We ran r2SCAN+rVV10 on AgF6Hg2Sb (space group P-31m) and found that its volume is 15.6 Å³ per atom. We ran Eliashberg theory (on r2SCAN's linear response, with PBEsol's spin-orbit correction) on Bi4Sc5Se (space group C2/m) (spin-orbit: if heavy) and found that its superconducting temperature by isotropic Eliashberg theory is 0.0 K, its superconducting temperature by anisotropic Eliashberg theory in r2SCAN, with any correction for spin-orbit coupling is 0.0 K, its electron-phonon coupling λ is 0.22, its logarithmic mean energy of the phonons that couple in r2SCAN, with any correction for spin-orbit coupling is 15.8 meV, its Sommerfeld coefficient γ in r2SCAN, with any correction for spin-orbit coupling is 9.56 mJ/(mol K²) and its product of λ and the phonons' mean square energy in r2SCAN, with any correction for spin-orbit coupling is 74 meV². We ran Boltzmann equation in r2SCAN+rVV10, with Al's mass set to 114.8 on Al2PbTe (space group I-42d) (temperature: 300, mass of: Al, mass: 114.8) and found that its share of the lattice thermal conductivity that is tunnelling between modes at 300 K by the Boltzmann equation in r2SCAN, with one element's mass changed is 1.62 %, its share of the heat-carrying phonons' scattering that is by four-phonon collisions at 300 K by the Boltzmann equation in r2SCAN, with one element's mass changed is 16.5 %, its free path beyond which half of the heat is carried at 300 K by the Boltzmann equation in r2SCAN, with one element's mass changed is 176.7 nm, its lattice thermal conductivity along a at 300 K by the Boltzmann equation in r2SCAN, with one element's mass changed is 5.91 W/(m K), its lattice thermal conductivity along b at 300 K by the Boltzmann equation in r2SCAN, with one element's mass changed is 5.91 W/(m K) and its lattice thermal conductivity along c at 300 K by the Boltzmann equation in r2SCAN, with one element's mass changed is 5.30 W/(m K). We ran phonons alone in r2SCAN, at 300 K on SmNbB4 (space group Cmmm) (spin-orbit: if heavy) and found that its phonon-limited resistivity at 300 K in r2SCAN, with any correction for spin-orbit coupling is 29.39 μΩ cm and its mean free path of electrons at 300 K in r2SCAN, with any correction for spin-orbit coupling is 13.8 nm.